Computed values

PBEsol run on Cu2SnS3 in Cc finished: minimum first-shell coordination distance d_min of Sn = 2.413 angstrom, maximum distance from Sn to its first-shell neighbors = 2.518 angstrom